Simulation summary

At the r²SCAN level, tetragonal Au12CuMg3 in P4/mmm shows a mean atomic volume of 17.0 Å^3/atom.
According to r²SCAN, NZP-type RbTi2P3O12 has an energy separation ΔE to the next valence band of 0.02 eV.
According to r²SCAN, Nb6MoCo in I4/mmm has a ΔEf of -0.03 eV per atom.
According to r2SCAN+U, monoclinic VCoRbF6 in C2/c has a mean atomic volume of 15.5 Å^3/atom.
According to r2SCAN+rVV10, orthorhombic C10H14N8O5 in Pmmn has an energy separation ΔE to the next valence band of 0.00 eV.
According to r²SCAN, LaNi2As2 in I4/mmm has a partial DOS of La 5d states at EF per eV and La atom of 0.39, a partial DOS of La 4f states at EF per eV and La atom of 0.12, a partial DOS of Ni 3d states at EF per eV and Ni atom of 0.53, a partial DOS of As 4s states at EF per eV and As atom of 0.039 and a partial DOS of As 4p states at EF per eV and As atom of 0.33.
At the r²SCAN level, tetragonal Al3Zn5Dy in I4/mmm shows a Zn–Zn nearest-neighbor distance of 2.56 Å, a shortest Zn–Al distance of 2.61 Å and a shortest Dy–Zn distance of 3.02 Å.
According to r²SCAN, β-ZrSi in Cmcm has a R(450 nm) of 45 %, a R(550 nm) of 46 %, a R(633 nm) of 50 % and a R(650 nm) of 51 %.
According to r²SCAN, the 99Ru Mössbauer effect in trigonal Zn8RuMg3 in P3m1 has a δIS (Ru, rel. to Ru metal) of -0.79 mm/s, a signed quadrupole coupling constant (QCC) of Ru of 0.19 mm/s, a principal component of the electric field gradient at the ruthenium site of 2.43 ×10²¹ V/m² and a (Vxx − Vyy)/Vzz at the Ru site of 0.00.
At the r²SCAN level, orthorhombic YGdO3 in Pnma shows a crystallographic density Dx of 6.69 g/cm^3.
According to r2SCAN+U, rhombohedral Cr3NiO6 in R3 has an E above hull of 28 meV per atom and a crystallographic density Dx of 5.36 g/cm^3.
At the r2SCAN+rVV10 level, monoclinic GaBi2S4Cl in C2/m shows a mean atomic volume of 22.6 Å^3/atom.
At the r2SCAN+rVV10 level, orthorhombic DySBr in Pmmn shows an intralayer electron effective mass of 0.70 m_e, an electron density-of-states effective mass of 0.87 m_e, an effective density of states for electrons at T = 300 K of 2e+19 cm⁻³, an E_CB2 − E_CB1 of 0.37 eV, a hole effective mass of 0.54 m_e and an in-plane hole mass of 0.36 m_e.
According to r²SCAN, BaRuGaP in P4/nmm has an Im ε_inter at ħω = 0.5 eV of 20, an Im ε_inter at ħω = 0.75 eV of 28, an Im ε_inter at ħω = 1 eV of 23, an Im ε_inter at ħω = 1.25 eV of 20, an Im ε_inter at ħω = 1.5 eV of 17 and an Im ε_inter at ħω = 2 eV of 9.6.
According to r²SCAN, rhombohedral WTeO6 in R-3 has a n(O 2p) per atom summed over filled states of 4.9 and an O 2p-band center vs. VBM (occupied states) of -2.42 eV.
According to r²SCAN, La2PtCuGe2 in P-6m2 has an avg. Bader charge (La) of 1.62 e, an avg. Bader charge (Pt) of -1.30 e, an avg. Bader charge (Cu) of -0.42 e and an avg. Bader charge (Ge) of -0.76 e.
At the r2SCAN+rVV10 level, trigonal Ba2OClF in P3m1 shows a principal component of the electric field gradient at the oxygen site of -1.20 ×10²¹ V/m², a (Vxx − Vyy)/Vzz at the O site of 0.00, a magnitude of CQ(O) of 0.745 MHz, a highest O NQR frequency of 0.224 MHz, a principal component of the electric field gradient at the chlorine site of 0.61 ×10²¹ V/m² and a (Vxx − Vyy)/Vzz at the Cl site of 0.00.
According to r2SCAN+rVV10, monoclinic Hg2As3Cl in C2/c has an average Bader volume of Hg of 25.0 Å^3, an average Bader volume of As of 23.1 Å^3 and an average Bader volume of Cl of 28.9 Å^3.
At the r²SCAN level, NbV4B6 in Cmmm shows a rigidity modulus of 240 GPa, an E of 564 GPa, a lateral contraction ratio ν of 0.17, a crystallographic density Dx of 6.01 g/cm^3, a K of 288 GPa and a universal anisotropy index A^U of 0.11.
At the r²SCAN level, monoclinic CoMnY2Ge2C in Cm shows a shortest Co–C distance of 1.81 Å, a shortest Mn–C distance of 1.86 Å, a shortest Co–Ge distance of 2.40 Å, a shortest Mn–Ge distance of 2.44 Å and a shortest Y–C distance of 2.57 Å.
At the r²SCAN level, Pd14CuSb in Amm2 shows a total spin moment M_spin with spin–orbit coupling (SOC) of 1.77 μB per formula unit.
At the r2SCAN+rVV10 level, monoclinic Ac2CeK3S6 in C2/m shows an E above hull of 4 meV per atom, a cohesive energy per atom of 4.94 eV per atom, a crystallographic density Dx of 4.20 g/cm^3 and a ΔEf with SOC of -2.170 eV per atom.
At the r2SCAN shifted to the HSE06 gap level, orthorhombic InGd3S6 in Pnnm shows a na(589 nm) of 2.89, a refractive index nb at 589 nm of 3.05 and a refractive index along the c axis at 589 nm of 2.93.
According to r²SCAN, CuAl6Si2 in P-62m has a n(Cu 3d) per atom summed over filled states of 9.7, a mean energy of the filled copper 3d states measured from the Fermi level of -4.84 eV, a n(Al 3p) per atom summed over filled states of 2.0, a mean energy of the filled aluminum 3p states measured from the Fermi level of -5.04 eV, a n(Si 3p) per atom summed over filled states of 3.0 and a mean energy of the filled silicon 3p states measured from the Fermi level of -4.21 eV.